Simulation summary

We ran r2SCAN on Ga on Sn's site in rutile SnO2 (P42/mnm) (in its lowest form at each charge) (remark: not checked against measurements) and found that its relaxation volume of the defect with charge -1, electron chemical potential at the VBM is -4.1 Å^3, its relaxation volume ΔV_rel of the -1 charge state, Fermi energy at the conduction band edge is -12.7 Å^3, its gradient of formation energy against tensile biaxial strain, (001) plane, charge -1, p-type limit (EF at VBM) is 36 meV/% and its ∂E_form/∂ε for [100] uniaxial loading with free lateral relaxation, tensile strain positive, charge -1, Fermi energy at the VBM is 7 meV/%.
When an H atom (of a hydroxyl; nearest O at 1.017 and 1.59 Å; its O has Zn at 1.91 Å (which has 4 O), Zn at 2.03 Å (4 O), In at 2.28 Å (6 O)) at interstitial H (charge -1; as a hydroxyl; nearest metals Zn at 2.4 Å, In at 2.5 Å, Zn at 2.7 Å, Zn at 2.7 Å and In at 2.9 Å) in amorphous In-Ga-Zn oxide (In:Ga:Zn = 2:1:2) is calculated with LAK on r2SCAN geometries (remark: such values missed their lab check, which had only other elements; a learned potential made the glass; metals trap two of the electrons, and in HSE06 such forms are almost never as stable as charge +1; includes a lasting rearrangement of the glass), the ²H quadrupole coupling constant C_Q is 0.156 MHz and the η (EFG) is 0.13.
We ran r2SCAN on S replacing Si at the coincidence heterointerface of the tetragonal polymorph of WSi₂, (110) face, and the Ta-terminated (0001) face of WC-prototype TaN (solute coverage 1 atom per 0.71 nm², 4:9 coincidence cell, 0.2° rotation, TaN strained 3.1% and 2.3%) (remark: not checked against measurements; an idealized interface, with no sites tried inside the TaN; the host has moments that may be an artifact; the conductor would break within itself first) and found that its energy change on moving a substitutional solute atom from bulk WSi₂ to the TaN fracture surface is -5.14 eV.
We ran rev-vdW-DF2 on CH3CCHC adsorbed on Rh(111) (remark: this method missed its lab check) and found that its reaction energy of formation from gaseous CH₄ and gaseous H₂ is 3.55 eV.
We ran LAK on r2SCAN geometries on an O atom (bonded to 1 In, 2 Ga and 1 Zn; 3.19 Å from the defect) at an O vacancy holding one H (charge -1; as H on metal; the missing O was bonded to 1 Ga and 3 Zn; nearest metals Zn at 2.0 Å, Ga at 2.2 Å, Zn at 2.5 Å, Zn at 2.5 Å and Zn at 2.7 Å) in reduced-density amorphous InGaZnO₄ (ρ = 5.53 g cm⁻³) (remark: such values missed their lab check; a learned potential made the glass; it may ionize in a larger cell; metals trap two of the electrons, and in HSE06 such forms are almost never as stable as charge +1) and found that its ¹⁷O QCC (C_Q) is -2.02 MHz.
When the reaction Ga* + 3 F* + Hhfac(g) → Ga vacancy + GaF2(hfac)(g) + HF(g) at a top Ga atom (originally bonded to 6 F) on GaF₃(01-12) (6-fold coordinated site) (lateral cell area of 2.01 nm²) is calculated with HSE06-D3(BJ)//r2SCAN+rVV10 (remark: r2SCAN+rVV10 missed its lab check on which materials etch), the net reaction energy per atom removed is 3.29 eV.
We ran r2SCAN+rVV10 on a shorted capacitor of polar (Pca21) ZrO2 (001) between RuAl(110) electrodes (8 cation planes thick, CsCl-type RuAl strained to fit the film, abrupt single-domain model, polarization counted from cubic fluorite, at the interface that the polarization points away from) (remark: not checked against measurements) and found that its interlayer spacing between the last cation layer of the film and the first electrode layer is 2.74 Å, its out-of-plane buckling of the electrode's atomic layer adjacent to the film is 0.25 Å, its Q_Bader/A of the electrode's nearer half is 4.16 e/nm², its average net Bader charge of the outermost O in the film is -1.40 e and its largest outward offset of the film's O from its terminal cation layer is 1.58 Å.
We ran a mean-field microkinetic model on optB88-vdW//rev-vdW-DF2 (worse than guessing on published processes) on ruthenium thermal ALD on Ru(0001), precursor RuH₂(PF₃)₄, second reactant O₂, third reactant NH₃ (doses: 10 Pa for 2 s then 100 Pa for 10 s then 100 Pa for 10 s, with 5 s purges) (remark: this model missed its lab check; no growth of Ru, with solid RuO2 favoured; that may be false, as this functional puts deposition too far uphill) and found that its net growth per cycle (GPC) of Ru at 400 °C is 0.023 atoms/nm².